HfSeTe (space group #156), at 1.5 GPa by r2SCAN+D3(BJ) => a-axis length 3.813 Å, c-axis length 19.05 Å, theoretical density 7.998 g/cm^3, ⟨d_NN⟩ 2.749 Å, shortest Hf nearest-neighbour distance 2.654 Å, d_max from Hf to its first coordination shell 2.866 Å
HfNbVN₃ (space group #8) by SCAN+rVV10 (remark: doubtful: it includes the strain energy of another functional's geometry) => formation enthalpy -1.43 eV atom⁻¹
KRhSe2 (space group R3m) by DFT (PBEsol) => formation enthalpy -0.73 eV atom⁻¹
rock-salt TaC (space group Fm-3m), +3% uniaxial strain along [111], other dimensions held by PET-MAD-S 1.6 (machine-learned potential) => lowest zone-centre optic mode frequency (negative when imaginary) 480.3 cm^-1